At the r2SCAN+rVV10 level, the reaction Zr-O + H2 → Zr-H + H-O of one molecule with one Zr-O bond in ZrO2 in non-crystalline form (for one 2.13 Å Zr–O linkage taken as typical, its attacked Zr having 6 bonds to O and its outgoing O bridging 3 Zr at 110° and 143° to the linkage, computed at the transition state) (remark: a learned potential made the glass; other bonds change too; the attacked bond doesn't fully break) shows a net charge on the attacked Zr by Bader partitioning of 2.60 e, a Bader charge on the leaving O atom of -1.28 e, an atoms-in-molecules (AIM) net charge of the molecule's attacking hydrogen of -0.42 e and a net Bader charge on the transferring H of 0.42 e.

According to r2SCAN+rVV10, the reaction Zr-O + H2O → Zr-OH + H-O of one molecule with one Zr-O bond in amorphous Zr2Al2O7 (at one 2.06 Å bond picked as typical, with the attacked Zr bonded to 8 O, and the leaving O to 3 Zr at angles of 111° and 121° to the bond, at the transition state) (remark: a learned potential made the glass; other bonds change too; the highest of 2 saddles; the attacked bond doesn't fully break; a higher saddle may lie on the way) has a net charge on the attacked Zr by Bader partitioning of 2.66 e, a Bader charge on the leaving O atom of -1.34 e, a Bader charge of the molecule-derived O of -1.38 e and a net Bader charge on the transferring H of 0.62 e.